Computed values

According to PET-OMat-S (machine-learned potential), WNb4CN4 (space group R3m, #160) has an E_form of -0.64 eV per atom.
According to r2SCAN+D3(BJ), AlGa2In3N6 (space group Cm, #8) has an E_form of -0.51 eV per atom.
At the PBE level, SnCO4 (space group C2, #5) shows an E_form of -1.26 eV per atom.
At the TPSS level, CoFeMn2 (space group P4/mmm, #123) (remark: doubtful: it includes the strain energy of another functional's geometry) shows an E_form of 0.01 eV per atom.
According to PBE, Hf2PbSrO6 (space group Pmm2, #25) (remark: doubtful) has an E_form of -2.98 eV per atom.
At the rev-vdW-DF2 level, Pb2OSe (space group P-4m2, #115) shows an E_form of -0.44 eV per atom.
According to PBE+D3(BJ), ScSb3Se4Te2 (space group R3m, #160) has an E_form of -0.51 eV per atom.
According to PBEsol, Al4CuNi2Co (space group Pmmm, #47) has an E_form of -0.54 eV per atom.
At the PBE level, AlGa7P2As6 (space group R3, #146) (remark: doubtful: it includes the strain energy of another functional's geometry) shows an E_form of -0.22 eV per atom.
At the vdW-DF-cx level, CdCl2-type NiCl2 shows an E_form of -0.84 eV per atom. In experiments on it, the formation enthalpy is -305.5 kJ/mol, or -1.055 eV/atom (CdCl2 type).
According to SevenNet-l3i5 (machine-learned potential), Pt3TiSe4Te4 (space group P3m1, #156) (remark: doubtful: it includes the strain energy of another functional's geometry) has an E_form of -0.44 eV per atom.
According to MACE-MPA-0 (machine-learned potential), a 2D slab of VHfS2Se2 has an E_form of -1.07 eV per atom.